DFT results

Within RPBE on rescaled r2SCAN geometries, interstitial boron (B_i) diffusion in RuAl (space group Pm-3m) (remark: not checked against measurements) is found to have a migration barrier for 3D diffusion without ZPE correction of 1.31 eV and a migration energy Em for three-dimensional diffusion including r2SCAN ZPE of 1.26 eV.

Within DFT (r2SCAN), interstitial hydrogen (H_i) diffusion in IrO2 (space group P4_2/mnm) (remark: not checked against measurements) is found to have a migration barrier for 3D diffusion without ZPE correction of 1.77 eV and a ZPE-corrected migration barrier for 3D diffusion of 1.69 eV.

Interstitial boron (B_i) diffusion in Al3Sc (space group Pm-3m) was studied in RPBE on rescaled r2SCAN geometries (remark: not checked against measurements), where its migration barrier for 3D diffusion without ZPE correction equals 1.55 eV and its migration energy Em for three-dimensional diffusion including r2SCAN ZPE equals 1.51 eV.

Interstitial hydrogen (H_i) diffusion in RhSi (space group Pnma) was studied in r2SCAN+rVV10 on rescaled r2SCAN geometries (remark: not checked against measurements), where its migration barrier for 3D diffusion without ZPE correction equals 0.47 eV and its migration energy Em for three-dimensional diffusion including r2SCAN ZPE equals 0.50 eV.

Within DFT (r2SCAN), interstitial hydrogen (H_i) diffusion in ZrSi2 (space group Cmcm) (remark: not checked against measurements) is found to have a migration barrier for 3D diffusion without ZPE correction of 0.66 eV and a ZPE-corrected migration barrier for 3D diffusion of 0.64 eV.

Interstitial carbon (C_i) diffusion in TaN (space group P-6m2) (at rest C takes a site of N and pushes that atom out) was studied in r2SCAN+rVV10 on rescaled r2SCAN geometries (remark: not checked against measurements; a lower path may have been missed), where its migration barrier for 3D diffusion without ZPE correction equals 3.15 eV and its migration energy Em for three-dimensional diffusion including r2SCAN ZPE equals 3.09 eV.

Interstitial oxygen (O_i) diffusion in TiAl3 (space group I4/mmm) was studied in DFT (r2SCAN) (remark: not checked against measurements), where its migration barrier for 3D diffusion without ZPE correction equals 0.46 eV and its ZPE-corrected migration barrier for 3D diffusion equals 0.45 eV.

Within DFT (r2SCAN), interstitial helium (He_i) diffusion in NiSi (space group Pnma) (on the way He takes a site of Si and pushes that atom out) (remark: not checked against measurements) is found to have a migration barrier for 3D diffusion without ZPE correction of 1.04 eV and a ZPE-corrected migration barrier for 3D diffusion of 0.98 eV.

Within r2SCAN+rVV10 on rescaled r2SCAN geometries, N migration by the interstitial mechanism in Zr (space group P63/mmc) (remark: the same calculation in r2SCAN missed its lab check on diffusivities) is found to have a migration barrier for 3D diffusion without ZPE correction of 2.50 eV and a migration energy Em for three-dimensional diffusion including r2SCAN ZPE of 2.48 eV.

Within r2SCAN+rVV10 on rescaled r2SCAN geometries, interstitial boron (B_i) diffusion in Mo (space group Im-3m) (remark: the same calculation in r2SCAN missed its lab check on diffusivities) is found to have a migration barrier for 3D diffusion without ZPE correction of 1.29 eV and a migration energy Em for three-dimensional diffusion including r2SCAN ZPE of 1.25 eV.

Interstitial hydrogen (H_i) diffusion in Ti2AlC (space group P6_3/mmc) was studied in RPBE on rescaled r2SCAN geometries (remark: not checked against measurements), where its migration barrier for 3D diffusion without ZPE correction equals 1.85 eV and its migration energy Em for three-dimensional diffusion including r2SCAN ZPE equals 1.90 eV.

Interstitial hydrogen (H_i) diffusion in ZrN (space group Fm-3m) was studied in RPBE on rescaled r2SCAN geometries (remark: not checked against measurements), where its migration barrier for 3D diffusion without ZPE correction equals 1.17 eV and its migration energy Em for three-dimensional diffusion including r2SCAN ZPE equals 1.19 eV.